Calculated properties

| Formula | Symmetry | System | Method | Result |
|---|---|---|---|---|
| Fe₃Co₂Ni | Cmmm | +1.5% biaxial strain in the (010) plane | DFT (PBE) | lattice parameter a 3.966 Å; unit cell dimension b 11.57 Å; c 3.050 Å; ρ_calc 8.164 g/cm3; nearest-neighbor distance averaged over all atoms 2.454 Å; shortest center-to-vertex distance in the Co coordination polyhedron 2.440 Å |
| RbScO₂ | P6₃/mmc | -4.5% biaxial strain in the (0001) plane, other dimensions held | DFT (PBE) | electron effective mass m* 0.60 m₀ |